Calculated properties

ScYSi2O7 (C2); DFT-PBE; avg. NN distance at the Y site (6 neighbors) 2.293 angstrom